Computed values

crystal & symmetry & case & theory & remark & result \\
\hline
otherwise clean GaN(10-10) & - & reaction H2O(g) + Cl* → OH* + HCl(g) (exchange with a surface group; the molecule's H atom bonds to the surface group's Cl atom, and the rest of the molecule stays on the surface) at a surface Ga atom, a neighbouring N bears H, 1.32 nm² cell & HSE06-D3(BJ)//r2SCAN+rVV10 & not checked against measurements; no saddle was found & E_a from the adsorbed state 2.87 eV \\
VN & P-6m2 & Mo migration by the vacancy mechanism, on V's site, paired with a vacancy of V & PBEsol on r2SCAN geometries & the same calculation in r2SCAN missed its lab check & activation energy of diffusion at a fixed vacancy concentration 2.64 eV \\
the reaction AlH(CH3)2* → Al(CH3)2* + H* on Al-terminated RuAl(100) precovered with 11.2 CO per nm² & - & 1.07 nm² cell & harmonic transition-state theory on RPBE//rev-vdW-DF2 & the surface itself rearranges; the layer rearranges into a higher form than its reference, and a lower one may exist & log10 of the reactive sticking probability at 300 °C, assuming no blocking by the layer -38.8 \\
cubic titanium nitride (TiN) & #225 & calcium-on-titanium substitution, rich limits set by the pure elements or spontaneous vacancies, ignoring other compounds & optB86b-vdW on r2SCAN geometries & not checked against measurements & defect formation energy of dissolved Ca, Ti-rich chemical potentials, bulk Ca reference 1.23 eV; defect formation energy of dissolved Ca, N-rich chemical potentials, bulk Ca reference -1.29 eV \\
α-quartz silica & #154 & oxygen-zirconium pair (O_i–Zr_Si), net spin 1 μB at charge -1 and 0 μB at charge -2, in a metastable form at charge -2 & DFT (r2SCAN) & this method missed its lab check & E(−2/−1) - E_VBM 3.68 eV; E_CBM - E(−2/−1) 2.92 eV \\
Ru2Al3 & I4/mmm & Cr migration by the vacancy mechanism, on Al's site, paired with a vacancy of Al & RPBE on r2SCAN geometries & not checked against measurements; an upper bound; activation energies built on it missed their lab check & E_m in the (001) plane 0.77 eV; upper bound on the migration barrier for three-dimensional diffusion 3.41 eV; highest saddle-point energy for solute jumps, relative to the most stable solute–vacancy pair 0.70 eV \\
diamond:Ga (Fd-3m host, 3.12% Ga occupancy of the C sites, 5.5×10²¹ dopants per cm³) & - & periodic array of neutral dopants, at the undoped r2SCAN lattice, no spin-orbit coupling & TASK on r2SCAN geometries & not checked against measurements; its carriers are neither clearly free nor bound; the valence band edge is ill-defined & Ē(Ga p, VB) − E_VBM -0.71 eV; bottom of the Ga p level in the valence band (above the valence band edge) -0.97 eV; top of the Ga-p-derived valence-band states above the valence band maximum -0.53 eV; filling fraction of the Ga p level lying in the VB 100 %; share on Ga of the Ga p level in the valence band 27 % \\
4H-SiC & P63mc & Ga on Si's site next to a vacancy of C, 4H polytype, charge 0, spin 1/2, on the hexagonal site of Si and the quasi-cubic site of C, about Cs symmetry, nucleus: C with 4 Si at 1.88 to 1.91 Å, 1.89 Å from the atom with the most spin & PBEsol on HSE06 geometries & - & isotropic ¹³C hyperfine coupling constant 25.1 MHz; b(¹³C) (where A∥ = a + 2b) 2.14 MHz; net spin within the atom's Voronoi cell 0.027 electrons \\
adsorbate-free GaP(110) & - & reaction H2O(g) → OH* + H* (dissociative adsorption; OH goes to the Ga atom and H to the P atom) at two bonded surface atoms (bare Ga and bare P), 1.25 nm² cell & r2SCAN+rVV10 & this method missed its lab check on barriers & activation energy E_a measured from the adsorbed state 1.52 eV; transition-state energy relative to the separated reactants 0.42 eV; ΔE‡_rev 1.23 eV \\
intermediate in the aqueous oxidation of SiH2(GeH3)-GeH3 (a cluster model of SiGe) by HO2⁻ at the Si-Ge bond & - & 4 further explicit waters, etchant at 1 mol/L, multistep oxidation; at this point: adduct & B3LYP-D4/C-PCM & - & interatomic distance r(Si-Ge) for the bond to the departing group 2.409 Å; new Si–O bond length 1.878 Å; angle subtended at the central atom by the added group and the leaving group 86 ° \\
elementary step AlH(CH3)2* → Al(CH3)2* + H* on CoAl(110) (Al/Co termination, CH2CHCH2 precoverage 3.3 nm⁻²) & - & 0.91 nm² cell & optB88-vdW//rev-vdW-DF2 & this method puts whole depositions too far uphill & ΔE of reaction with adsorbates at infinite separation -0.24 eV \\
wurtzite AlN with Mg on 12.5% of the cation sites and W on 4.17% of the cation sites & - & stress-free, one quasi-random Al40Mg6W2N48 cell, lowest unconstrained path found for polarization reversal in 48 formula units & HSE06 on r2SCAN+rVV10 geometries & not checked against measurements & energy barrier for polarization reversal 70.4 meV per formula unit \\